{"formula": "Mo0.25W0.75S2 on PtTe2", "xc": "HSE06 with r²SCAN's spin-orbit shift", "calculated lower sheet's gap [eV]": 0.646, "calculated upper sheet's gap [eV]": 2.05}
{"formula": "vertical WSi2N4/WSTe heterostructure of monolayers", "xc": "HSE06 with r²SCAN's spin-orbit shift", "calculated lower sheet's gap [eV]": 1.65, "calculated upper sheet's gap [eV]": 2.73}
{"formula": "vertical PtSeS/W0.5Mo0.5Te2 heterostructure of monolayers", "xc": "HSE06 with r²SCAN's spin-orbit shift", "calculated lower sheet's gap [eV]": 1.29, "calculated upper sheet's gap [eV]": 2.11}
{"formula": "vertical AlOCl/PtSSe heterostructure of monolayers", "xc": "HSE06 with r²SCAN's spin-orbit shift", "calculated lower sheet's gap [eV]": 2.11, "calculated upper sheet's gap [eV]": 7.51}